First-principles data

Task: estimate the ωB97M-V//ωB97X-D3(BJ) result for gaseous GeH(SiH3) (name: hydrido(silyl)germanium).
Answer: energy of the optimised, rearranged cation relative to the vertically ionised molecule -0.89 eV and change in anion energy upon geometry optimization from the neutral structure -0.11 eV

Task: estimate the r²SCAN+rVV10 result for the reaction [C2H3O2]* + Mo(cht)(CO)3 → [C2H3O2]Mo(cht)(CO)2* + CO (Mo(cht)(CO)3 = tricarbonyl(cycloheptatriene)molybdenum) at a full inhibitor layer of acetic acid (bound by AcOH → C2H3O2* + ½ H2; 7.4 per nm²) on bare W(110) (1.48 nm² cell) (remark: not checked against measurements).
Answer: reaction energy before product desorption, relative to the separated reactants 0.91 eV and energy of the separated products relative to the separated reactants 1.08 eV